Computed values

Q: What does r2SCAN give for an O atom (bonded to 2 In, 1 Ga and 1 Zn; 3.24 Å from the defect) at an O vacancy holding one H (charge +1; as H on metal; the missing O was bonded to 2 Ga and 1 Zn; nearest metals Zn at 2.2 Å, Ga at 2.2 Å, Ga at 2.4 Å, Zn at 2.8 Å and Ga at 3.2 Å) in amorphous InGaZnO4 (remark: such values missed their lab check; a learned potential made the glass)?
A: The quadrupole coupling C_Q of ¹⁷O is -3.17 MHz and the field-gradient asymmetry η is 0.49.